YGaAl2N4 (#8); PET-OMAD-S (machine-learned potential); bulk elastic modulus: 156 GPa
CoNiGaHg (#47); rev-vdW-DF2 (remark: doubtful: it includes the strain energy of another functional's geometry); E_mix (ref. CoNiGa2 and CoNiHg2, both P4/mmm): 69.68 meV atom⁻¹
MgCdSe2 (#115), -1.2% biaxial strain in the (001) plane; TM; strain energy: 1.035 meV atom⁻¹; average in-plane stress (σ_xx + σ_yy)/2 (tensile > 0): -0.471 GPa
TiPdSi (#187), on the lattice of ScPdSi; LDA (VWN); near-Fermi-level density of states (DOS, window half-width ≈ 0.4 eV): 0.735 states/eV per atom